[HSEsol] CsLi3TiS4 (space group P-1, no. 2): magnetic moment = 0.00 μB/atom
[DFT (r2SCAN)] strontium pernitride (space group Immm, no. 71): magnetic moment = 0.00 μB/atom
[r²SCAN+U] SrLa2MnO6 (space group P21/c, no. 14) (remark: the magnetic order is undecided): magnetic moment = 0.30 μB/atom
[DFT (r2SCAN)] Li3Y2InF12 (space group I41/a): magnetic moment = 0.00 μB/atom
[r²SCAN+rVV10] MgScCl4 (space group P2/m, no. 10): magnetic moment = 0.00 μB/atom
[DFT (r2SCAN)] Rh2Sb (space group Pnma, no. 62): magnetic moment = 0.00 μB/atom
[HSE06+D3] AuRuF7 (space group P21/m, no. 11): magnetic moment = 0.00 μB/atom
[DFT (r2SCAN)] La2CoBi4 (space group P-4m2, no. 115): magnetic moment = 0.00 μB/atom
[r²SCAN+rVV10] ScGaTe2Se (space group P-3m1, no. 164): magnetic moment = 0.00 μB/atom
[r²SCAN+rVV10] Ti2CO2 (space group C2/c, no. 15): magnetic moment = 0.00 μB/atom
[r²SCAN+U] Lu2NiO4 (space group Pbam, no. 55): magnetic moment = 0.00 μB/atom
[DFT (r2SCAN)] ZrFeSi (space group Pnma, no. 62): magnetic moment = 0.67 μB/atom
[r²SCAN+U+rVV10] K4Mg2OsTaO6F6 (space group I4/mmm, no. 139): magnetic moment = 0.00 μB/atom
[DFT (r2SCAN)] MoMn3Si2C2 (space group P3m1, no. 156): magnetic moment = 0.00 μB/atom
[DFT (r2SCAN)] Li2Sc3P3S (space group P4/mmm, no. 123): magnetic moment = 0.00 μB/atom
[r²SCAN+rVV10] Mg3O2S (space group Pmmn): magnetic moment = 0.00 μB/atom
[DFT (r2SCAN)] Mn2CoGeC (space group P4/mmm, no. 123): magnetic moment = 0.00 μB/atom
[DFT (r2SCAN)] La2TiAu4O2 (space group P-1) (remark: the magnetic order is undecided): magnetic moment = 0.06 μB/atom
[r²SCAN+rVV10] Ga2GeSb (space group Pm, no. 6): magnetic moment = 0.00 μB/atom
[DFT (r2SCAN)] Ga2B (space group P1, no. 1): magnetic moment = 0.00 μB/atom
[DFT (r2SCAN)] Ba2Sr2MnFeTa2O12 (space group P-4m2, no. 115): magnetic moment = 0.00 μB/atom
[DFT (r2SCAN)] Ag2MnCO2F6 (space group P-1, no. 2) (remark: the magnetic order is undecided): magnetic moment = 0.25 μB/atom
[DFT (r2SCAN)] Cu12ZrV4Se16 (space group I-43m): magnetic moment = 0.12 μB/atom
[r²SCAN+rVV10] HfRuTaO7 (space group Immm, no. 71): magnetic moment = 0.10 μB/atom
[r²SCAN+rVV10] Sb2F5 (space group P2, no. 3): magnetic moment = 0.00 μB/atom
[DFT (r2SCAN)] FeO2 (space group P42/mnm): magnetic moment = 0.00 μB/atom
[DFT (r2SCAN)] YIrS3 (space group Pnma, no. 62): magnetic moment = 0.00 μB/atom
[r²SCAN+rVV10] Mg2VSe4F (space group Pm) (remark: the magnetic order is undecided): magnetic moment = 0.13 μB/atom
[r²SCAN+rVV10] AuSn2SiAs3 (space group Cm): magnetic moment = 0.00 μB/atom
[DFT (r2SCAN)] BaCa2O3 (space group P21/m, no. 11): magnetic moment = 0.00 μB/atom
[r²SCAN+U+rVV10] GaSnF7 (space group C2221, no. 20): magnetic moment = 0.00 μB/atom
[r²SCAN+U] Na2BaMn(PO4)2 (space group P-3m1, no. 164): magnetic moment = 0.00 μB/atom